DFT results

r2SCAN run on GdNi4Au (F-43m) finished: magnetisation μ0M = 0.77 T, DOS spin polarization at EF = 74 %
r2SCAN+rVV10 run on BaPd2Sb2 (I4/mmm), (101) surface, ending in half a plane of Ba over Pd finished: isotropic part of the surface stress tensor (positive for tension) = 0.9 N/m
HSE06 run on SrHfO3 (Cmcm), (001) surface, ending in Sr2O2 over O, from the bulk band edges finished: E_vac − E_CBM = -0.6 eV
r2SCAN run on TbV₄Fe₈ (#139), (101) surface, TbV₂Fe₂-terminated, with Fe beneath finished: vacuum work function = 4.0 eV
r2SCAN+rVV10 run on SrPd₂F₆ (#12) finished: monolayer electron affinity = 6.12 eV, single-layer thickness (outermost atoms, center to center) = 3.08 Å, interlayer spacing in the crystal = 5.46 Å, minimum interlayer atom–atom distance = 2.90 Å
r2SCAN with HSE06 band edges run on Pr₅Si₂O₈(SeO₃)₃F (#2), Zr at the Pr position, Wyckoff 2i, at 0.35 0.47 0.26 in direct coordinates finished: no-phonon line energy for hole trapping by the defect in charge state -1 = 3.16 eV, structural relaxation energy after a defect of charge -1 captures a hole = 1.07 eV, avg. phonon energy (h⁺ capture at q = -1) = 53 meV, classical barrier height Eb for nonradiative h⁺ capture at q = -1 = 1.01 eV, emission maximum assuming radiative hole capture by a center of charge -1 = 2.09 eV, full width at half maximum of the emission band at room temperature for hole capture at charge -1 = 0.64 eV
r2SCAN run on Y6In2C (Fm-3m), (111) surface, ending in Y3In over C finished: isotropic part of the surface stress tensor (positive for tension) = 1.1 N/m
r2SCAN run on Bi₃In₅S₁₂ (#12) finished: distance to the convex hull = 10 meV atom⁻¹, cohesion energy = 3.35 eV per atom, crystallographic density Dx = 5.60 g/cc, DFT+SOC formation energy = -0.587 eV per atom
r2SCAN run on KDy(SO₄)₂·H₂O (#14), (011) surface, H-terminated, with 2 O (out of O₂H), a half layer of K₂O₂H₂, H (out of O₂H) and O beneath, from the bulk band edges (remark: 4f levels left out) finished: IP = 7.4 eV
r2SCAN with HSE06 band edges run on zinc-blende cadmium sulphide, S self-interstitial, under the most favorable growth conditions for the defect finished: ΔEf(q = +3) with the Fermi energy at the VBM = 1.12 eV, ΔEf(q = +2) with the Fermi energy at the VBM = 0.73 eV, ΔEf(q = +1) with the Fermi energy at the VBM = 0.94 eV, ΔEf(q = 0) with the Fermi energy at the VBM = 1.61 eV
r2SCAN run on sillenite Bi₁₂GeO₂₀, (100) surface, terminated by a half layer of O, with 2 O beneath finished: surface energy σ = 0.7 J m⁻²
HSE06 run on Ta3N5 (Cmcm), Cl on N's site, site 8f at 0 0.05 0.12 (remark: further charges may be stable) finished: charge-state transition level (1+/2+) referenced to the VBM = 2.22 eV, charge-state transition level (1+/2+) under the CBM = 0.01 eV, charge-state transition level (0/1+) referenced to the VBM = 2.24 eV, charge-state transition level (0/1+) under the CBM = 0.00 eV